Compound  Case  Theory  Remark  Most stable charge state over the full E_F range of the a-InGaZn4O7 bandgap [e]
Hf on Zn's site near the interface of amorphous HfO2 on amorphous InGaZn4O7  2.1 Å into the amorphous InGaZn4O7 from interface 1, at a site bonded to 4 O  TASK  one site in one model; shallow levels aren't counted  2